Calculated properties

orthorhombic Li2SiTe3 (space group Imm2, no. 44)
functional: HSE
lowest optical phonon at the zone centre (negative if imaginary): 34.48 cm⁻¹

cubic Fe2MnNi (space group Fm-3m, no. 225)
functional: GGA-PBEsol
lowest optical phonon at the zone centre (negative if imaginary): 208.9 cm⁻¹

rhombohedral ZnAs2Te (space group R3m, no. 160)
functional: BEEF-vdW
lowest optical phonon at the zone centre (negative if imaginary): 45.39 cm⁻¹

tetragonal dipotassium monoxide (K2O) (space group P42/mnm, no. 136)
functional: MACE-MPA-0 (machine-learned potential)
lowest optical phonon at the zone centre (negative if imaginary): 43.77 cm⁻¹

Zr3MoC4 (space group I4/mmm)
functional: PET-OMAD-S (machine-learned potential)
lowest optical phonon at the zone centre (negative if imaginary): 157.2 cm⁻¹

rhombohedral CuPbH6 (space group R-3m, no. 166)
functional: PET-OMat-S (machine-learned potential)
lowest optical phonon at the zone centre (negative if imaginary): -233.1 cm⁻¹

tetragonal TaZr4W5 (space group P4/mmm, no. 123)
functional: GGA-PBEsol
lowest optical phonon at the zone centre (negative if imaginary): 34.79 cm⁻¹

orthorhombic CuAsTe3 (space group Cmc21, no. 36)
functional: GGA-PBEsol
lowest optical phonon at the zone centre (negative if imaginary): 17.69 cm⁻¹